Q: What does binary-encounter-Bethe (BEB) theory on G0W0 levels//ωB97X-D3(BJ) give for gaseous SiCl(OSiH3) (name: chloro(siloxo)silicon) (remark: not checked against measurements)?
A: The total electron-impact ionization cross section at 100 eV is 11.7 Å², the total electron-impact ionization cross section at 200 eV is 9.04 Å², the total electron-impact ionization cross section at 500 eV is 5.18 Å² and the total electron-impact ionization cross section at 1000 eV is 3.10 Å².

Task: estimate the ωB97M-V with measured sublimation enthalpies result for the reaction Rh(acac)(cod)(g) + BH3(g) → Rh(s) + BH2OC(CH3)(CHC(CH3)(O))(g) + 19/20 CHCCHCHCCH(g) + 23/10 CH4(g) (acac: acetylacetonate, cod: 1,5-cyclooctadiene) (remark: this method missed its lab check).
Answer: reaction enthalpy at 298 K 0.26 eV

Q: What does r2SCAN-D4/SMD//B3LYP-D4 with no outer waters and a literature proton hydration energy give for the loss of H⁺ from [Au(C2H9N2)(OH)]⁺ to give [Au(C2H8N2)(OH)] in water (ligand, in any protonation state: ethylenediamine) (remark: the same calculation in ωB97M-V/SMD missed its lab check; the method's mean absolute error on like measurements is 4.0 log units)?
A: The pKa at 25 °C is 8.1.

Q: What does LAK with a full core hole on r2SCAN geometries give for an O atom (neighbours Ga at 1.82 Å (which has 4 O), Ga at 1.89 Å (5 O), Zn at 2.01 Å (5 O)) in amorphous InGaZnO4 of low density (5.53 g/cm³) (defect-free, quenched sample 6, 1 eV broadening, energy scale calibrated to ZnO's measured peak) (remark: not checked against measurements; a learned potential made the glass)?
A: The peak cross-section of the O K-edge absorption (the only peak) is 1.21 Mb.